## glaserite-type Na3Fe(PO4)2
r2SCAN+U results
average Bader volume of Na: 8.3 Å^3
average Bader volume of Fe: 7.6 Å^3
average Bader volume of P: 2.8 Å^3
average Bader volume of O: 15.0 Å^3